First-principles data

- VCr3B2 (space group Fmm2), -0.8% uniaxial strain along [001]: DFT-PBEsol theoretical band gap Eg 0.00 eV
- MgPtPd₂ (space group P4/mmm, #123), (001) biaxial strain, ε = +2%: PET-OMat-S (machine-learned potential) (remark: without LO-TO splitting) top zone-centre optical mode 256 1/cm
- WTi₂S₅Te (space group P3m1, #156): TASK average DOS within approximately ±0.2 eV of the Fermi level 0.456 states/eV per atom, electron spin polarization in an energy window around EF 61.28 %, maximum atom-resolved spin moment 0.570 μB
- Ba₂Cu₂Cd₂S₅ (space group C2/m, #12): hybrid DFT (HSE06) formation enthalpy -1.22 eV/atom
- Cs2ZrCl6 (space group P-3m1), +1.5% uniaxial strain along [1-100], other dimensions held: hybrid DFT (HSE06) average nearest-neighbor distance 2.749 Å, shortest Zr–neighbor distance in the first coordination shell 2.472 Å, maximum first-shell bond length around zirconium 2.475 Å
- Zr3Zn (space group Pm-3n): DFT-PBEsol Poisson's ratio (Hill) 0.270, polycrystalline P-wave velocity 5.073 km/s, vt (polycrystal) 2.848 km/s, Debye temperature derived from elastic moduli 348.2 K
- Nb₂AuB₂ (space group Cmmm, #65): PET-OMAD-S (machine-learned potential) mean atomic volume 12.6 Å³ per atom
- Ti₂PdAl₃ (space group R3̄m, #166): DFT-PBEsol wavenumber of the lowest-lying optical phonon at the Brillouin zone centre (negative if imaginary) 105.9 1/cm
- Co3N (space group P6322): DFT (LDA) average DOS within approximately ±0.2 eV of the Fermi level 1.331 states/eV per atom, electron spin polarization in an energy window around EF -37.95 %, maximum atom-resolved spin moment 0.768 μB
- MgBe₄SSe₄ (space group I4̄m2, #119): DFT (r2SCAN) theoretical direct band gap 3.152 eV
- Ta₂W₇ (space group P3̄m1, #164): r²SCAN-L average DOS within approximately ±0.2 eV of the Fermi level 0.345 states/eV per atom
- TiNi₂ (space group Fd3̄m, #227): EAM (force field) K0 144 GPa